[r2SCAN] Sc2FePd9 (space group P4/mmm): nearest neighbours (Fe–Pd) = 2.72 Å, nearest neighbours (Pd–Pd) = 2.72 Å, nearest neighbours (Sc–Pd) = 2.78 Å
[r2SCAN] La2Pd5Sn3 (space group Ibam): plasma frequency = 2.61 eV, rms Fermi velocity = 2.85 ×10⁵ m/s, resistivity times mean free path = 23.3 ×10⁻¹⁶ Ω m², lowest plasma frequency = 2.45 eV, highest plasma frequency = 2.90 eV, resistivity times mean free path along best axis = 18.4 ×10⁻¹⁶ Ω m²
[r2SCAN] RhPt3Al4 (space group R3): permittivity at 633 nm (ε1) = 1.2, permittivity at 633 nm (ε2) = 18
[r2SCAN] RhIr2Te6 (space group C2/m): states at the Fermi level = 0.21 per eV per atom